First-principles data

rev-vdW-DF2 with HSE06 band edges run on polar orthorhombic zirconium(IV) oxide, H_O center, at the 4a Wyckoff position, nearest neighbours 3 Zr + 1 O, d_avg = 2.23 Å, Δμi = 0 for all exchanged species, referenced to the pure elements (remark: not checked against measurements) finished: formation energy for EF in the middle of the band gap = 3.94 eV, ground-state defect charge for EF − EV = Eg/2 = 1 e
r2SCAN with HSE06 band edges run on 3C-SiC (space group F-43m), Br on C's site, with the pure elements as reservoirs (remark: not converged with the cell's size; an unsure finite-size correction; not checked against measurements) finished: formation energy for EF in the middle of the band gap = 4.92 eV, ground-state defect charge for EF − EV = Eg/2 = 3 e
rev-vdW-DF2 with HSE06 band edges run on rutile titanium(IV) oxide (space group P4_2/mnm), Ta_Ti center, μi = μi(pure element) for every species (remark: not checked against measurements) finished: formation energy for EF in the middle of the band gap = -0.42 eV, ground-state defect charge for EF − EV = Eg/2 = 1 e